First-principles data

compound	case	method	remark	relative contribution of the named vibration to the band [%]
α-cristobalite SiO2(101) surface with 4.9 single silanol groups per nm²	band of the bend of NH bonded to Mo and N (mixed with the rock of NH2 bonded to N; the higher in wavenumber of 2 such; one mode per cell) at the reacting site after the step O-MoCl4* + N2H4 → O-MoCl3(NHNH2)* + HCl (earlier: MoCl5 binds at O-H and loses Cl as HCl), cell area 1.6 nm²	r2SCAN+rVV10	the product may have lower forms	63
clean monoclinic HfO2(-111) surface	band of the torsion of CH3 bonded to N (mixed with the skeletal bend at N bonded to two C and Hf; the 2nd highest in wavenumber of 3 such; one mode per cell) at the reacting site after the step SiMe2(NMe2)2 → SiMe2(NMe2)* + NMe2*, cell area 1.3 nm²	r2SCAN+rVV10	the product may have lower forms	28
(0001)-oriented β-Si3N4 with 6.0 NH2 and 6.0 NH surface species per nm²	band of the skeletal bend at Si bonded to C, N and two O (mixed with the Si-C stretch of C bonded to two C and Si; the highest in wavenumber of 3 such; one mode per cell) at the reacting site after the step N-H* + SiPh(OMe)3 → N-SiPh(OMe)2* + MeOH, cell area 1.5 nm²	r2SCAN+rVV10	the product may have lower forms	20